DFT results

| compound | system | theory | remark | d_min(Pd–Pd) [angstrom] | max. Pd-Pd bond distance [angstrom] | Pd(surface)-Ru(adsorbate) bond distance [angstrom] |
|---|---|---|---|---|---|---|
| clean Pd(111) | surface Pd atom (bonded to 9 Pd, and to Ru of the adsorbate; 0.1 Å above the adsorbate-free surface's top heavy atom; one of 2 alike) beside intact adsorbed Ru(EtCp)2, coverage = 0.95/nm2 | r²SCAN+rVV10 | partly dissociated, with a bond stretched by over 18% | 2.71 | 2.84 | 2.68 |